Simulation summary

At the LAK + a wind-force scattering model level, a single Au self-diffusion hop by the vacancy mechanism in Au [Fm-3m] (hop length 2.92 Å, hop vector (0, 0.5, 0.5) in units of the lattice vectors a, b, c) (remark: the same calculation in r2SCAN missed its lab check) shows an electromigration wind-force coefficient K, Z*_wind × ρ, with j parallel to the jump vector (negative = force in the direction of electron flow) of -93 μΩ-cm.
According to PBEsol + a wind-force scattering model, the exchange of a solute V atom with a neighboring Cu vacancy in Cu [Fm-3m] (hop length 2.53 Å, hop vector (0, 0.5, 0.5) in units of the lattice vectors a, b, c) (remark: the same calculation in r2SCAN missed its lab check; the functionals differ widely; not relaxed in its magnetic state) has an electromigration wind-force coefficient K, Z*_wind × ρ, with j parallel to the jump vector (negative = force in the direction of electron flow) of -555 μΩ-cm.
At the LAK + a wind-force scattering model level, the jump of one solute Hf atom into a neighboring Rh vacancy in Rh [Fm-3m] (2.69 Å jump with fractional vector 0, 0.5, 0.5) (remark: the same calculation in r2SCAN missed its lab check; its sign is often wrong in transition metals) shows an electromigration wind-force coefficient K, Z*_wind × ρ, with j parallel to the jump vector (negative = force in the direction of electron flow) of 61 μΩ-cm.
According to r2SCAN + a wind-force scattering model, the exchange of a solute Ti atom with a neighboring W vacancy in W [Im-3m] (hop length 2.74 Å, hop vector (0.5, 0.5, 0.5) in units of the lattice vectors a, b, c) (remark: this method missed its lab check; the calculated sign isn't robust; its sign is often wrong in transition metals) has an electromigration wind-force coefficient K, Z*_wind × ρ, with j parallel to the jump vector (negative = force in the direction of electron flow) of 27 μΩ-cm.
At the PBEsol + a wind-force scattering model level, the exchange of a solute Sn atom with a neighboring Ag vacancy in Ag [Fm-3m] (hop length 2.9 Å, hop vector (0, 0.5, 0.5) in units of the lattice vectors a, b, c) (remark: the same calculation in r2SCAN missed its lab check) shows an electromigration wind-force coefficient K, Z*_wind × ρ, with j parallel to the jump vector (negative = force in the direction of electron flow) of -375 μΩ-cm.
According to LAK + a wind-force scattering model, a single Ir self-diffusion hop by the vacancy mechanism in Ir [Fm-3m] (hop length 2.72 Å, hop vector (0, 0.5, 0.5) in units of the lattice vectors a, b, c) (remark: the same calculation in r2SCAN missed its lab check; the calculated sign isn't robust; its sign is often wrong in transition metals) has an electromigration wind-force coefficient K, Z*_wind × ρ, with j parallel to the jump vector (negative = force in the direction of electron flow) of 20 μΩ-cm.
According to RPBE + a wind-force scattering model, the exchange of a solute Al atom with a neighboring Ru vacancy in Ru [P6_3/mmc] (hop length 2.64 Å, hop vector (0.33, 0.67, 0.5) in units of the lattice vectors a, b, c) (remark: the same calculation in r2SCAN missed its lab check; its sign is often wrong in transition metals) has an electromigration wind-force coefficient K, Z*_wind × ρ, with j parallel to the jump vector (negative = force in the direction of electron flow) of 71 μΩ-cm.
According to PBEsol + a wind-force scattering model, the jump of one host Si atom into a neighboring Si vacancy in HfSi2 [Cmcm] (3.4 Å jump with fractional vector 0, -0.2, -0.5, from the 4c Si site whose nearest neighbor is Si at 2.58 Å to the 4c Si site whose nearest neighbor is Si at 2.39 Å) (remark: the same calculation in r2SCAN missed its lab check; its sign is often wrong in transition metals) has an electromigration wind-force coefficient K, Z*_wind × ρ, with j parallel to the jump vector (negative = force in the direction of electron flow) of -47 μΩ-cm.